Computed values

[r2SCAN meta-GGA] Co5 Ir4, (110)-oriented film, about 11 Å thick ({100} on the underlying cubic axes), with Rh for the outermost Co: magnetic moment per atom = 0.67 μB per atom
[mBEEF] Hf2Rh6C (Fm-3m), neutral H interstitial, 36-atom cell: electronic DOS in a window of about ±0.4 eV centered on the Fermi energy = 0.489 states/eV per atom
[mBEEF] Ru3 V2 Zr1(110) surface (P4/mmm, #123), 8.4 Å film (remark: doubtful: it includes the strain energy of another functional's geometry): surface energy per unit area = 2.50 J/m2
[r2SCAN meta-GGA] Co1 Hf2 Sn1 (P21/m, #11): electronic DOS in a window of about ±0.2 eV centered on the Fermi energy = 0.701 states/eV per atom
[HSE06 hybrid DFT] Bi1 Cu1 Pd14 (Amm2, #38), neutral palladium-site vacancy (V_Pd) (site 3 of 7), 32-atom cell: electronic DOS in a window of about ±0.4 eV centered on the Fermi energy = 0.928 states/eV per atom
[MS-B86bl] Au1 Nb1 Ru1(100) surface (Cmcm, #63), 9.2 Å film: electronic DOS in a window of about ±0.2 eV centered on the Fermi energy = 0.791 states/eV per atom
[MACE-MPA-0 (machine-learned potential)] HgZn2S2Se (R3m): formation energy from the elements = -0.53 eV/atom
[HSE06+D3(BJ)] Nb1 O5 V1 (C2/m, #12), titanium incorporated on the niobium sublattice (Ti_Nb), 1 in 6 (remark: doubtful: it includes the strain energy of another functional's geometry): substitution energy E_sub = 1.60 eV
[HSE06 hybrid DFT] RbNa2Bi (Pmmn), (010) surface, 10.8 Å film: calculated min. direct gap = 0.528 eV
[HSE12] GaAlCl4 (P21/c), (001) surface, 14.1 Å film: calculated band gap = 5.64 eV
[DFT-LDA] Au2 F8 Mg1 (C2/m, #12), two-dimensional crystal, 2 layers: ionization energy = 8.22 eV
[HSE06 hybrid DFT] Si1 Y1 (Cmcm, #63): calculated band gap = 0.00 eV
[r2SCAN meta-GGA] Ca2 Ga1 Ir2 Si1 (P4mm, #99), yttrium incorporated on the calcium sublattice (Y_Ca) (8-fold site), 1 in 8: substitution energy E_sub = -0.35 eV
[HSE06 hybrid DFT] Al8 Fe1 Rh2, (001)-oriented film, about 11 Å thick (on the ordered crystal's own axes) (remark: not the ground state; doubtful): E_vac − EF = 4.59 eV
[DFT-LDA] Sn5Te7 (P-3m1): incompressibility = 44 GPa
[r2SCAN meta-GGA] anti-bixbyite Mg3N2, germanium incorporated on the nitrogen sublattice (Ge_N) (site 2 of 2), 1 in 16: total spin moment ms of the cell = 1 Bohr magnetons, maximum local spin moment = 0.258 Bohr magnetons
[r2SCAN+D4] At6 La1 Li3 (C2, #5), neutral astatine-site vacancy (V_At) (site 3 of 3), 30-atom cell, from the pure elements (remark: doubtful: it includes the strain energy of another functional's geometry): formation enthalpy = 3.58 eV
[PET-OMAD-S (machine-learned potential)] Ag1 Al1 Pt1 Ru1 (F-43m, #216), neutral ruthenium on the platinum site (Ru_Pt), 32-atom cell, from the pure elements: formation enthalpy = 1.52 eV
[optB88-vdW] Ca1 Ga2 Ge2 Sr2(010) surface (Immm, #71), 11.6 Å film (remark: doubtful: it includes the strain energy of another functional's geometry): surface energy per unit area = 0.96 J/m2
[HSE06 hybrid DFT] In1 N3 Sc2(001) surface (Pmmn, #59), 9.6 Å film: calculated band gap = 0.59 eV
[GGA-PBEsol] VSn2, (0001) film, about 7 Å thick: lattice constant a = 5.216 Å, b = 9.034 Å, mean nearest-neighbour distance = 2.817 Å, height difference Δz between the highest and lowest atoms = 5.166 Å
[DFT-LDA] Ag3 Mg4 Sn1 (R-3m, #166), neutral tin-site vacancy (V_Sn), 32-atom cell: electronic DOS in a window of about ±0.4 eV centered on the Fermi energy = 0.297 states/eV per atom
[GGA-PBEsol] Cu1 Ge2 Pt3 Sc3(10-10) surface (P-62m, #189), 5.7 Å film: electronic DOS in a window of about ±0.2 eV centered on the Fermi energy = 0.758 states/eV per atom
[r2SCAN meta-GGA] Fe1 La1 Si2 (P21/m, #11), neutral interstitial boron (B_i), 32-atom cell: greatest distance moved by any host atom = 0.221 Å
[HSE06 hybrid DFT] Hf2FeIn (P4/mmm), (110) surface, 8.6 Å film: electronic DOS in a window of about ±0.2 eV centered on the Fermi energy = 0.659 states/eV per atom
[optB86b-vdW] Pd1 Rh1 Y1 Zn1(110) surface (F-43m, #216), 6.8 Å film: E_vac − EF = 3.81 eV
[rev-vdW-DF2] C9 Ge1 Mo2 Si6 W2 (R3m, #160), middle pair (remark: doubtful: it includes the strain energy of another functional's geometry): pair association energy (negative favors association) = -2.598 eV
[HSE06 hybrid DFT] Ti2W2C3 (R3m): electronic DOS in a window of about ±0.4 eV centered on the Fermi energy = 0.296 states/eV per atom
[GGA-PBEsol] Mn5 Si1 (P-62m, #189), neutral silicon on the manganese site (Si_Mn) (next to 9 Mn and 3 Si), 36-atom cell, Mn-rich: formation enthalpy = 1.66 eV
[PET-OMat-S (machine-learned potential)] Cu2 Sc1 Y1(110) surface (P4/mmm, #123), 9.4 Å film: surface energy per unit area = 0.95 J/m2
[r2SCAN meta-GGA] TiVFeCo (F-43m), neutral Co-on-V antisite, 32-atom cell (remark: doubtful): electronic DOS in a window of about ±0.4 eV centered on the Fermi energy = 0.749 states/eV per atom, degree of spin polarisation around EF = 32.74 %, total spin moment ms of the cell = 17.81 Bohr magnetons, maximum local spin moment = 2.107 Bohr magnetons
[GGA-PBEsol] Cd4 Cs2 K1 P4 Rb1 (C2/m, #12): formation energy from the elements = -0.33 eV/atom